Simulation summary

With r2SCAN + transition-state theory, we obtain for a-In-W-O (In:W = 14:1) containing an H_i defect (simulation cell of 156 atoms, sample ID 2) (remark: a learned potential made the glass; the activation energy is too high, to judge by measurements on In-Ga-Zn oxides) an Arrhenius E$_{a}$ of defect diffusivity D, charge +1, 100–400 °C of 0.97 eV and a log D$_{0}$ (base 10, D$_{0}$ in cm²/s) from the Arrhenius relation D = D$_{0}$ exp(-E$_{a}$/kT), q = +1, 100 to 400 °C of -1.6.
Calculations on H at an interstitial site in amorphous In-Sn-Zn oxide (In:Sn:Zn = 1:1:1 at. ratio) (simulation cell of 150 atoms, sample ID 2) with DD-PBE0 + transition-state theory with r2SCAN prefactors (remark: a learned potential made the glass; the activation energy is too high, to judge by measurements on In-Ga-Zn oxides) yield an Arrhenius E$_{a}$ of defect diffusivity D, charge +1, 100–400 °C of 1.30 eV and a log D$_{0}$ (base 10, D$_{0}$ in cm²/s) from the Arrhenius relation D = D$_{0}$ exp(-E$_{a}$/kT), q = +1, 100 to 400 °C of -2.6.
Calculations on H at an interstitial site in amorphous In-Sn-Zn oxide (In:Sn:Zn = 3:1:2 at. ratio) (simulation cell of 145 atoms, sample ID 5) with HISS + transition-state theory with r2SCAN prefactors (remark: a learned potential made the glass; the activation energy is too high, to judge by measurements on In-Ga-Zn oxides) yield an Arrhenius E$_{a}$ of defect diffusivity D, charge +1, 100–400 °C of 1.35 eV and a log D$_{0}$ (base 10, D$_{0}$ in cm²/s) from the Arrhenius relation D = D$_{0}$ exp(-E$_{a}$/kT), q = +1, 100 to 400 °C of -0.9.
Calculations on H at an interstitial site in amorphous In-Ga-Mg oxide (In:Ga:Mg = 1:1:1 at. ratio) (simulation cell of 154 atoms, sample ID 4) with HISS + transition-state theory with r2SCAN prefactors (remark: a learned potential made the glass; the activation energy is too high, to judge by measurements on In-Ga-Zn oxides) yield an Arrhenius E$_{a}$ of defect diffusivity D, charge +1, 100–400 °C of 1.47 eV and a log D$_{0}$ (base 10, D$_{0}$ in cm²/s) from the Arrhenius relation D = D$_{0}$ exp(-E$_{a}$/kT), q = +1, 100 to 400 °C of -0.7.
Calculations on a-In-Sn-O (In:Sn = 5:1) containing an H_i defect (simulation cell of 155 atoms, sample ID 3) with HISS + transition-state theory with r2SCAN prefactors (remark: a learned potential made the glass; the activation energy is too high, to judge by measurements on In-Ga-Zn oxides) yield an Arrhenius E$_{a}$ of defect diffusivity D, charge +1, 100–400 °C of 1.48 eV and a log D$_{0}$ (base 10, D$_{0}$ in cm²/s) from the Arrhenius relation D = D$_{0}$ exp(-E$_{a}$/kT), q = +1, 100 to 400 °C of -0.4.
Calculations on H_i in a-SnO$_{2}$ (simulation cell of 156 atoms, sample ID 5) with DD-PBE0 + transition-state theory with r2SCAN prefactors (remark: a learned potential made the glass; the activation energy is too high, to judge by measurements on In-Ga-Zn oxides) yield an Arrhenius E$_{a}$ of defect diffusivity D, charge +1, 100–400 °C of 1.08 eV and a log D$_{0}$ (base 10, D$_{0}$ in cm²/s) from the Arrhenius relation D = D$_{0}$ exp(-E$_{a}$/kT), q = +1, 100 to 400 °C of -1.5.
With HISS + transition-state theory with r2SCAN prefactors, we obtain for a-Sn-Zn-O (Sn:Zn = 1:2) containing an H_i defect (simulation cell of 154 atoms, sample ID 2) (remark: a learned potential made the glass; the activation energy is too high, to judge by measurements on In-Ga-Zn oxides) an Arrhenius E$_{a}$ of defect diffusivity D, charge +1, 100–400 °C of 1.60 eV and a log D$_{0}$ (base 10, D$_{0}$ in cm²/s) from the Arrhenius relation D = D$_{0}$ exp(-E$_{a}$/kT), q = +1, 100 to 400 °C of 0.2.
Calculations on interstitial H in amorphous Ga-Zn oxide (Ga:Zn = 5:1) (174-atom sample no. 2) with r2SCAN + transition-state theory (remark: a learned potential made the glass; the activation energy is too high, to judge by measurements) yield an Arrhenius E$_{a}$ of defect diffusivity D, charge +1, 100–400 °C of 0.68 eV and a log D$_{0}$ (base 10, D$_{0}$ in cm²/s) from the Arrhenius relation D = D$_{0}$ exp(-E$_{a}$/kT), q = +1, 100 to 400 °C of -3.1.
With HISS + transition-state theory with r2SCAN prefactors, we obtain for H at an interstitial site in amorphous In-Ga-Zn oxide (In:Ga:Zn = 1:2:1 at. ratio) (simulation cell of 171 atoms, sample ID 3) (remark: a learned potential made the glass; the activation energy is too high, to judge by measurements) an Arrhenius E$_{a}$ of defect diffusivity D, charge +1, 100–400 °C of 1.17 eV and a log D$_{0}$ (base 10, D$_{0}$ in cm²/s) from the Arrhenius relation D = D$_{0}$ exp(-E$_{a}$/kT), q = +1, 100 to 400 °C of -1.4.
Calculations on a-In-Hf-O (In:Hf = 5:1) containing an H_i defect (simulation cell of 155 atoms, sample ID 3) with HSE06 + transition-state theory with r2SCAN prefactors (remark: a learned potential made the glass; the activation energy is too high, to judge by measurements on In-Ga-Zn oxides) yield an Arrhenius E$_{a}$ of defect diffusivity D, charge +1, 100–400 °C of 1.15 eV and a log D$_{0}$ (base 10, D$_{0}$ in cm²/s) from the Arrhenius relation D = D$_{0}$ exp(-E$_{a}$/kT), q = +1, 100 to 400 °C of -1.4.